Fe4Co5 (space group I4/mmm)
functional: DFT-r2SCAN
ΔEf: -0.2 eV/atom

BaCaRu2O6 (space group Pmn21)
functional: DFT-PBEsol
remark: doubtful: a missing or small moment may come from starting with too little spin, or none
ΔEf: -1.9 eV/atom